Simulation summary

Crystal  Symmetry  Case  Theory  Remark  Result
CH2CHCH(ads) on IrSi(011) (b < a < c setting) with outermost Si layer  -  -  rev-vdW-DF2  this method missed its lab check  formation energy referenced to gas-phase CH4 and H2 2.37 eV
am-Ga2O3  -  O atom (bonded to 3 Ga; 2.75 Å from the defect) at an O vacancy holding two H (charge 0; as two H on metals; the missing O was bonded to 3 Ga; nearest metals Ga at 1.8 Å, Ga at 1.8 Å, Ga at 2.5 Å, Ga at 3.1 Å and Ga at 3.5 Å)  HSE06 on r2SCAN geometries  such values missed their lab check; a learned potential made the glass  ¹⁷O quadrupole coupling C_Q (eQV_zz/h) 6.59 MHz
monoclinic zirconium(IV) oxide  P2_1/c  nitrogen in an interstitial position, charge +3, atom: Zr with 7 O at 2.00 to 2.34 Å and 1 N at 2.70 Å, 2.7 Å from the defect  HSE06 ΔSCF on r2SCAN geometries  such values missed their lab check, which had only other elements  Zr 3d core-level shift relative to the perfect crystal 0.92 eV
gas-phase dissociative electron attachment e⁻ + InMe2F → InMeF⁻ + CH3  -  -  B2GP-PLYP-D3(BJ)//ωB97X-D3(BJ)  not checked against measurements  thermochemical reaction threshold ΔE(0 K) 0.69 eV